1. W in Im-3m: HSE06 mean density of states in a window of roughly ±0.2 eV centred on EF 0.302 states/eV per atom, avg. Fermi velocity vF 10.07 10⁵ m/s, structural energy difference relative to the Pm3̄n form -143.6 meV atom⁻¹
2. tetragonal V₂NbGa₂ in P4/mbm, tetragonal, -2.4% uniaxial strain along [110]: PBEsol mean density of states in a window of roughly ±0.2 eV centred on EF 0.497 states/eV per atom, strain energy 6.530 meV atom⁻¹, uniaxial stress (tension positive) -6.100 GPa
3. Fe3InSn2 in P6/mmm: AM05+SOC (remark: not the ground state) mean density of states in a window of roughly ±0.2 eV centred on EF 0.637 states/eV per atom, maximum spin magnetic moment on a single atom 1.835 Bohr magnetons, magnitude of the largest atomic orbital magnetic moment 0.071 Bohr magnetons
4. CoNi5 in P-62m, +2% biaxial strain in the (0001) plane: r²SCAN mean density of states in a window of roughly ±0.2 eV centred on EF 1.407 states/eV per atom, spin polarization around the Fermi energy -79.35 %, maximum spin magnetic moment on a single atom 2.061 Bohr magnetons, strain energy 9.738 meV atom⁻¹, average in-plane stress (tensile positive) 7.297 GPa
5. tetragonal Lu₄ScTl₅ in P4/mmm, tetragonal: LDA (VWN) mean density of states in a window of roughly ±0.2 eV centred on EF 0.865 states/eV per atom
6. tetragonal Ti₂Fe₂Co₂AlGa in P4̄m2, tetragonal, on the lattice of Ti2Fe2Ir2AlGa: LDA mean density of states in a window of roughly ±0.2 eV centred on EF 0.237 states/eV per atom
7. tetragonal MnZn₂InN in P4/mmm, tetragonal, on the lattice of MnCo2InN: PBEsol mean density of states in a window of roughly ±0.2 eV centred on EF 0.483 states/eV per atom
8. PtIrGeSi in Pm: WC mean density of states in a window of roughly ±0.2 eV centred on EF 0.155 states/eV per atom
9. post-perovskite Fe2O3 in Cmcm, -2.4% biaxial strain in the (001) plane: r²SCAN mean density of states in a window of roughly ±0.2 eV centred on EF 0.287 states/eV per atom, spin polarization around the Fermi energy 56.55 %, maximum spin magnetic moment on a single atom 4.092 Bohr magnetons, average in-plane stress (tensile positive) -8.160 GPa; vs experiment: unstrained Fe2O3 (α, corundum, R-3c): ordered moment 5 μB (for Fe, approximate, neutron diffraction)
10. Hf2TaSe4Te2 in C2/m: rev-vdW-DF2 mean density of states in a window of roughly ±0.2 eV centred on EF 0.403 states/eV per atom
11. trigonal Sn₃Ge₂Si₃ in P3m1, trigonal: r2SCAN+rVV10 mean density of states in a window of roughly ±0.2 eV centred on EF 0.148 states/eV per atom
12. BeAl2P2 in P63/mmc: HSE06 mean density of states in a window of roughly ±0.2 eV centred on EF 0.054 states/eV per atom